Task: estimate the r2SCAN on HSE06 geometries result for the Mg–Si complex (Mg_Al–Si_Al) in AlN (charge +1, spin 1/2, about C1 symmetry, nucleus: Al with 4 N at 1.89 to 1.90 Å, 2.87 Å from the atom with the most spin) (remark: the sign means little, as η is near 1).
Answer: ²⁷Al quadrupolar coupling constant 1.23 MHz

Task: estimate the hybrid DFT (HSE06) result for a Pd dopant on an Al site (Pd_Al) in alpha-Al₂O₃ (R3̄c) (charge -2, spin 1/2, about C1 symmetry, nucleus: Al with 6 O at 1.82 to 2.07 Å, 2.8 Å from the atom with the most spin).
Answer: ²⁷Al quadrupolar coupling constant -3.34 MHz, ηQ 0.59, Voronoi spin population of the atom -0.001 electrons and PAW-sphere p spin population of the atom -0.001 electrons